With PET-OMat-S (machine-learned potential), we obtain for monoclinic Nb₂TaMo₃W₃ (Cm) a G_H of 88.40 GPa, a Hill-averaged Young's modulus of 236.4 GPa, a highest Gamma-point phonon wavenumber of the calculated cell of 254.5 cm^-1, a ΔE_mix vs. C2/m Nb₂TaW₆ and C2/m Nb₂TaMo₆ of -3.294 meV per atom, a Hill-averaged Poisson ratio of 0.337 and a polycrystalline longitudinal sound velocity of 5.185 km/s.